| Compound | Space group | Method | Result |
|---|---|---|---|
| Mg2Pt9Ga | P4/mmm | r2SCAN | mean interband ε2 from 800 to 2500 nm 40 |
| Ni6Ge2B | P-62m | r2SCAN | absorption of a small sphere in water (400 to 700 nm) 15 μm²/μm³; absorption of a small sphere in water (700 to 1350 nm) 5.5 μm²/μm³ |
| Pd4PtAu4 | I4/mmm | r2SCAN | resistivity times mean free path along worst axis 10.8 ×10⁻¹⁶ Ω m² |
| CaMnPdAs2 | I-4m2 | r2SCAN | states at the Fermi level per eV per atom of its element (Ca 3d) 0.18; states at the Fermi level per eV per atom of its element (Mn 3d) 0.52; states at the Fermi level per eV per atom of its element (Pd 4d) 0.36; states at the Fermi level per eV per atom of its element (As 4s) 0.050; states at the Fermi level per eV per atom of its element (As 4p) 0.44 |
| KBi3O4Cl2 | Cmcm | r2SCAN + spin-orbit coupling | valence spin splitting 0.00 meV; valence spin splitting coefficient α 0.00 eV Å; conduction spin splitting 0.00 meV; conduction spin splitting coefficient α 0.00 eV Å |
| Y3MoC3 | Cmcm | r2SCAN | bulk modulus 122 GPa |
| V2NiGe | P21/m | r2SCAN | mean Bader charge (V) 0.72 e; mean Bader charge (Ni) -0.67 e; mean Bader charge (Ge) -0.77 e |
| Nb6RhPt | Pm-3 | r2SCAN | states at the Fermi level 0.87 per eV per atom |
| face-centered cubic argon | - | r2SCAN+rVV10 | electrons per atom (filled shells, Ar 3p) 6.0; band centre from the valence band top (filled shells, Ar 3p) -0.59 eV |
| LaYPt | P4/nmm | r2SCAN | states at the Fermi level 1.12 per eV per atom |
| NaEuPO4 | Cmcm | r2SCAN shifted to the HSE06 gap | refractive index at 589 nm (along a) 1.68; refractive index at 589 nm (along b) 1.68; refractive index at 589 nm (along c) 1.83 |
| Na4ScPu3S8 | R-3m | r2SCAN | hole mass (in the ab plane) 36 m_e |